DFT results

Hf2Pt2GaBi in Pmn21 by PBEsol → ΔE vs. I-42d order 3.931 meV per atom
orthorhombic CdZnTe2 in Pmn21 by vdW-DF-C09 (remark: doubtful: it includes the strain energy of another functional's geometry) → ΔE vs. I-42d order 4.440 meV per atom
tetragonal lithium gallium sulfide (LiGaS2) in P-4m2 by PET-OMat-S (machine-learned potential) → ΔE vs. I-42d order 17.87 meV per atom
orthorhombic lithium aluminum selenide (LiAlSe2) in Pmm2 by WC (remark: doubtful: it includes the strain energy of another functional's geometry) → ΔE vs. I-42d order 21.81 meV per atom
monoclinic GaAlBi2 in Cm by MACE-MPA-0 (machine-learned potential) → ΔE vs. I-42d order 0.098 meV per atom
Al2PSb in Ama2 by rSCAN (remark: doubtful: it includes the strain energy of another functional's geometry) → ΔE vs. I-42d order 27.31 meV per atom
monoclinic copper aluminum sulfide (CuAlS2) in Cm by rSCAN (remark: doubtful: it includes the strain energy of another functional's geometry) → ΔE vs. I-42d order 122.3 meV per atom
In2SnS in Cm by SevenNet-0 (machine-learned potential) → ΔE vs. I-42d order 6.254 meV per atom
InGaBi2 in Pmm2 by MACE-MPA-0 (machine-learned potential) → ΔE vs. I-42d order 3.155 meV per atom
monoclinic silver aluminium telluride (AgAlTe2) in Cm by HSE06 (remark: doubtful: it includes the strain energy of another functional's geometry) → ΔE vs. I-42d order 133.1 meV per atom
orthorhombic Hf2RuPdP2 in Pmm2 by r2SCAN-L (remark: doubtful: it includes the strain energy of another functional's geometry) → ΔE vs. I-42d order 3.140 meV per atom
monoclinic Mg2STe in Cm by LAK (remark: doubtful: it includes the strain energy of another functional's geometry) → ΔE vs. I-42d order 48.40 meV per atom